Computed values

| formula | case | functional | remark | reaction energy relative to isolated adsorbed species, without coadsorbate interactions [eV] |
|---|---|---|---|---|
| reaction O3* → O2* + O* on Rh(211) precovered with 1.7 hfac per nm² | 1.78 nm² cell, hfac: hexafluoroacetylacetonate | RPBE//rev-vdW-DF2 | not checked against measurements; it may split as it lands; the layer has a lower arrangement that the search missed; the search may have missed a lower arrangement of the layer | -2.39 |